Q: What does r2SCAN-D4/SMD//B3LYP-D4 give for the oxidation of the Si–Si bond in the silicon cluster model Si(OH)3-SiH3 by HO2⁻ in aqueous solution (1 further explicit water, etchant at 1 mol/L, multistep oxidation) (remark: this method missed its lab check; with so few waters the separated reactants lie too high, so the etchant seems too reactive)?
A: The free energy of the pre-reaction complex with respect to the isolated reactants at 25 °C is -21.5 kJ mol⁻¹, the ΔG_TS1 relative to the sum of the isolated reactants (Si–O bond making, T = 25 °C) is 1.9 kJ mol⁻¹, the Gibbs energy of the addition intermediate at 25 °C measured from the isolated reactants is -15.4 kJ mol⁻¹, the G(TS2) − G(separated reactants) for Si–O bond making, Si–Si and O–O bond breaking and H transfer at 25 °C is -25.6 kJ mol⁻¹ and the G(product complex) − G(separated reactants) at 25 °C is -551.7 kJ mol⁻¹.

Q: What does r2SCAN-D4/SMD//B3LYP-D4 give for F⁻-induced Ge–Si bond scission in the SiGe model cluster GeH(GeH3)2-SiH3 in water (direct reaction in 1 M etchant without forming an adduct, 3 extra explicit solvent waters) (remark: this method missed its lab check)?
A: The free energy of the pre-reaction complex with respect to the isolated reactants at 25 °C is 31.1 kJ mol⁻¹, the Gibbs energy of the first intermediate relative to the separated reactants (with the bond broken and a new group on the center, 25 °C) is 170.0 kJ/mol, the G_rel of intermediate 2 after bond scission and attachment of a new group to the center (25 °C, reference: separated reactants) is 172.0 kJ mol⁻¹, the Gibbs energy ΔG of transition state 3 (hydrogen transfer step) with respect to infinitely separated reactants at 25 °C is 168.5 kJ mol⁻¹ and the G(product complex) − G(separated reactants) at 25 °C is 68.0 kJ mol⁻¹.

Task: estimate the LC-ωPBE-D3(BJ)/SMD//B3LYP-D4 result for F⁻-induced In–O bond scission in the In2O3 model cluster In(OH)2(H2O)-OIn(OH)2(H2O) in water (3 additional explicit water molecules, 1 M etchant, pathway in which the metal first binds the incoming group) (remark: this method missed its lab check; includes the metal's uptake of water; the metal may hold too few waters; forms with a further bridge, which can be much lower, were left out).
Answer: free energy of the pre-reaction complex with respect to the isolated reactants at 25 °C -9.5 kJ mol⁻¹, ΔG_TS1 relative to the sum of the isolated reactants (In–F bond making, T = 25 °C) 16.7 kJ mol⁻¹, free energy at 25 °C of the intermediate with the bond unbroken and a new non-aqua ligand on the metal centre, relative to the isolated reactants -24.2 kJ mol⁻¹, ΔG(isolated reactants → transition state 2) for cleavage of the In–O bond at 25 °C 5.5 kJ mol⁻¹ and G(product complex) − G(separated reactants) at 25 °C -7.1 kJ mol⁻¹

Q: What does ωB97M-V/SMD//B3LYP-D4 give for the aqueous cleavage of the Si-H bond of Si(SiH3)(CH3)(OH)-H (a cluster model of silicon with carbon) by F⁻ (3 further explicit waters, etchant at 1 mol/L, associative path) (remark: this method missed its lab check)?
A: The free energy of the pre-reaction complex with respect to the isolated reactants at 25 °C is 20.9 kJ mol⁻¹, the free energy of intermediate 1 (adduct) at 25 °C with respect to the separated reactants is 43.6 kJ mol⁻¹, the ΔG(isolated reactants → transition state 2) for cleavage of the Si–H bond at 25 °C is 82.7 kJ mol⁻¹, the G_rel of intermediate 2 after bond scission and attachment of a new group to the center (25 °C, reference: separated reactants) is 66.9 kJ mol⁻¹ and the G(product complex) − G(separated reactants) at 25 °C is -54.6 kJ mol⁻¹.

Q: What does ωB97M-V/C-PCM//B3LYP-D4 give for the aqueous cleavage of the Si-N bond of SiH-NH at a corner of the cage Si4(NH)6, whose other corners bear H (a cluster model of silicon nitride) by water (neat H₂O, associative path, 3 added explicit H₂O) (remark: this method missed its lab check)?
A: The free energy of the pre-reaction complex with respect to the isolated reactants at 25 °C is 23.4 kJ mol⁻¹, the G(TS1) − G(separated reactants) for Si–O bond formation with H transfer at 25 °C is 85.0 kJ mol⁻¹, the Gibbs energy of the addition intermediate at 25 °C measured from the isolated reactants is 48.2 kJ mol⁻¹, the ΔG(isolated reactants → transition state 2) for cleavage of the Si–N bond at 25 °C is 48.1 kJ mol⁻¹ and the G(product complex) − G(separated reactants) at 25 °C is -90.3 kJ mol⁻¹.

Q: What does LC-ωPBE-D3(BJ)/SMD//B3LYP-D4 give for SiF3–OSi(OH)2F + H2O (aqueous Si–O cleavage, SiO2 cluster model) (neat H₂O, associative path, 3 added explicit H₂O) (remark: this method missed its lab check)?
A: The free energy of the pre-reaction complex with respect to the isolated reactants at 25 °C is 12.0 kJ mol⁻¹, the ΔG_TS1 relative to the sum of the isolated reactants (Si–O bond making, T = 25 °C) is 18.9 kJ mol⁻¹, the free energy of intermediate 1 (adduct) at 25 °C with respect to the separated reactants is -4.7 kJ mol⁻¹, the Gibbs free energy change from the isolated reactants to the second transition state (hydrogen transfer) at 25 °C is -0.8 kJ mol⁻¹, the Gibbs energy ΔG of the 2nd intermediate (addition complex) relative to the infinitely separated reactants at 25 °C is -1.0 kJ mol⁻¹ and the free energy of adduct intermediate IM3 with respect to the isolated reactants at 25 °C is 19.9 kJ mol⁻¹.

Task: estimate the PBE0-D3(BJ)/SMD//B3LYP-D4 result for the wet-etch step in which HF in water breaks the Sn-O bond of the SnO2 cluster model Sn(OH)3-OSn(OH)3 (4 additional explicit water molecules, 1 M etchant, pathway in which the metal first binds the incoming group) (remark: this method missed its lab check; includes the metal's uptake of water; the metal may hold too few waters; forms with a further bridge, which can be much lower, were left out).
Answer: free energy of the pre-reaction complex with respect to the isolated reactants at 25 °C -85.7 kJ mol⁻¹, G(TS1) − G(separated reactants) for Sn–F bond formation with H transfer at 25 °C -50.1 kJ mol⁻¹, free energy at 25 °C of the intermediate with the bond unbroken and a new non-aqua ligand on the metal centre, relative to the isolated reactants -109.6 kJ mol⁻¹, ΔG(isolated reactants → transition state 2) for cleavage of the Sn–O bond at 25 °C -54.8 kJ mol⁻¹ and G(product complex) − G(separated reactants) at 25 °C -71.3 kJ mol⁻¹

Task: estimate the r2SCAN-D4/SMD//B3LYP-D4 result for HF-assisted hydrolysis of the Si–N bond in the silicon nitride cluster model Si(NH2)3-N(SiH3)2 in aqueous solution (plus 3 explicit H2O, etchant conc. 1 M, proceeding associatively) (remark: this method missed its lab check).
Answer: free energy of the pre-reaction complex with respect to the isolated reactants at 25 °C -6.2 kJ mol⁻¹, ΔG_TS1 relative to the sum of the isolated reactants (Si–O bond making, T = 25 °C) 26.8 kJ mol⁻¹, free energy of intermediate 1 (adduct) at 25 °C with respect to the separated reactants -6.8 kJ mol⁻¹, G(TS2, 2 H transfers) − G(separated reactants) at 25 °C -0.1 kJ mol⁻¹, Gibbs energy ΔG of the 2nd intermediate (addition complex) relative to the infinitely separated reactants at 25 °C -5.6 kJ mol⁻¹ and Gibbs free energy of TS3 (2 H transfers) relative to the separated reactants at 25 °C -0.9 kJ mol⁻¹

Q: What does ωB97M-V/SMD//B3LYP-D4 give for the aqueous cleavage of the Si-O bond of Si(OSiH3)3-OSiH3 (a cluster model of SiO2) by HF (3 further explicit waters, etchant at 1 mol/L, associative path) (remark: this method missed its lab check)?
A: The free energy of the pre-reaction complex with respect to the isolated reactants at 25 °C is 35.0 kJ mol⁻¹, the G(TS1) − G(separated reactants) for Si–F bond formation with H transfer at 25 °C is 65.1 kJ mol⁻¹, the free energy of intermediate 1 (adduct) at 25 °C with respect to the separated reactants is 62.9 kJ mol⁻¹, the Gibbs energy ΔG of the 2nd intermediate (addition complex) relative to the infinitely separated reactants at 25 °C is 50.2 kJ mol⁻¹ and the G(product complex) − G(separated reactants) at 25 °C is 30.0 kJ mol⁻¹.

Q: What does ωB97M-V/SMD//B3LYP-D4 give for the aqueous cleavage of the Si-O bond of Si(OH)3-OH by HF2⁻ (1 further explicit water, etchant at 1 mol/L, associative path) (remark: this method missed its lab check; with so few waters the separated reactants lie too high, so the etchant seems too reactive)?
A: The free energy of the pre-reaction complex with respect to the isolated reactants at 25 °C is 6.0 kJ mol⁻¹, the ΔG_TS1 relative to the sum of the isolated reactants (Si–F bond making, T = 25 °C) is 35.8 kJ mol⁻¹, the Gibbs energy of the addition intermediate at 25 °C measured from the isolated reactants is 21.5 kJ mol⁻¹, the free-energy change from the separated reactants to the second transition state (Si–O bond scission accompanied by hydrogen transfer) at 25 °C is 26.5 kJ mol⁻¹ and the G(product complex) − G(separated reactants) at 25 °C is -2.1 kJ mol⁻¹.

Task: estimate the PBE0-D3(BJ)/SMD//B3LYP-D4 result for the aqueous-phase reaction of HF with GeH2(GeH3)–OH (germanium cluster model) that breaks the Ge–O bond (plus 3 explicit H2O, etchant conc. 1 M, proceeding associatively) (remark: this method missed its lab check).
Answer: free energy of the pre-reaction complex with respect to the isolated reactants at 25 °C 11.7 kJ mol⁻¹, ΔG‡(TS1) relative to separated reactants (Ge–F formation + 4 H transfers, 25 °C) 63.4 kJ mol⁻¹, Gibbs energy of the addition intermediate at 25 °C measured from the isolated reactants 14.7 kJ mol⁻¹ and G(product complex) − G(separated reactants) at 25 °C 13.8 kJ mol⁻¹

Q: What does LC-ωPBE-D3(BJ)/SMD//B3LYP-D4 give for In–O bond cleavage in In(OH)F(H2O)-OIn(OH)2(H2O) (a cluster model of In2O3) by HF2⁻ in aqueous solution (3 additional explicit water molecules, 1 M etchant, pathway in which the metal first binds the incoming group) (remark: this method missed its lab check; includes the metal's uptake of water; the metal may hold too few waters; forms with a further bridge, which can be much lower, were left out)?
A: The free energy of the pre-reaction complex with respect to the isolated reactants at 25 °C is -63.9 kJ mol⁻¹, the ΔG(TS1) vs. separated reactants (In-F forms, In-O breaks, 25 °C) is -22.0 kJ mol⁻¹, the free energy at 25 °C of the intermediate with the bond unbroken and a new non-aqua ligand on the metal centre, relative to the isolated reactants is -77.8 kJ mol⁻¹ and the G(product complex) − G(separated reactants) at 25 °C is -38.6 kJ mol⁻¹.

Task: estimate the PBE0-D3(BJ)/SMD//B3LYP-D4 result for the reaction of aqueous OH⁻ with the arsenic-doped oxide model cluster Si(OH)3-OAs(OH)2 that breaks the Si–O bond (plus 3 explicit H2O, etchant conc. 1 M, proceeding associatively) (remark: this method missed its lab check).
Answer: free energy of the pre-reaction complex with respect to the isolated reactants at 25 °C -22.6 kJ mol⁻¹, G(TS1) − G(separated reactants) for Si–O bond formation with H transfer at 25 °C 22.8 kJ mol⁻¹, Gibbs energy of the addition intermediate at 25 °C measured from the isolated reactants 10.4 kJ mol⁻¹, ΔG(isolated reactants → transition state 2) for cleavage of the Si–O bond at 25 °C 22.5 kJ mol⁻¹ and G(product complex) − G(separated reactants) at 25 °C -17.1 kJ mol⁻¹

Q: What does ωB97M-V/SMD//B3LYP-D4 give for the aqueous cleavage of the Si-O bond of Si(CH3)3-OSi(OH)3 (a cluster model of a silylated oxide or low-k film) by H2SO4 (3 further explicit waters, etchant at 1 mol/L, its parts already together, direct path with no adduct) (remark: this method missed its lab check)?
A: The free energy of the pre-reaction complex with respect to the isolated reactants at 25 °C is 18.1 kJ mol⁻¹, the activation free energy with respect to the isolated reactants at 25 °C (Si–O scission with new Si–O bond formation and 2 H transfers) is 95.0 kJ mol⁻¹ and the G(product complex) − G(separated reactants) at 25 °C is 24.2 kJ mol⁻¹.

Task: estimate the ωB97M-V/SMD//B3LYP-D4 result for Ge–Si bond cleavage in Ge(SiH3)3-SiH3 (a cluster model of SiGe) by OH⁻ in aqueous solution (direct reaction in 1 M etchant without forming an adduct, 3 extra explicit solvent waters) (remark: this method missed its lab check).
Answer: free energy of the pre-reaction complex with respect to the isolated reactants at 25 °C 32.3 kJ mol⁻¹, Gibbs energy with respect to the infinitely separated reactants of the intermediate with the bond cleaved and a new group attached to the centre at 25 °C 120.9 kJ mol⁻¹, Gibbs free energy change from the isolated reactants to the second transition state (hydrogen transfer) at 25 °C 133.6 kJ mol⁻¹ and G(product complex) − G(separated reactants) at 25 °C 40.5 kJ mol⁻¹

Task: estimate the ωB97M-V/C-PCM//B3LYP-D4 result for the wet-etch step in which aqueous HF2⁻ cleaves the SiC or SiCO model cluster Si(OH)F2-CH2SiH3 at the Si-C bond (plus 3 explicit H2O, etchant conc. 1 M, proceeding associatively) (remark: this method missed its lab check).
Answer: free energy of the pre-reaction complex with respect to the isolated reactants at 25 °C 14.2 kJ mol⁻¹, Gibbs energy of the first transition state relative to the separated reactants (Si-F forms and Si-O forms, 25 °C) 80.8 kJ/mol, free energy of intermediate 1 (adduct) at 25 °C with respect to the separated reactants 37.6 kJ mol⁻¹, free-energy change from the separated reactants to the second transition state (Si–O bond scission accompanied by hydrogen transfer) at 25 °C 82.7 kJ mol⁻¹, Gibbs energy ΔG of the 2nd intermediate (addition complex) relative to the infinitely separated reactants at 25 °C 26.4 kJ mol⁻¹ and Gibbs energy of the third activated complex (Si-F bond forming) minus the summed Gibbs energies of the individual reactants at 25 °C 66.9 kJ mol⁻¹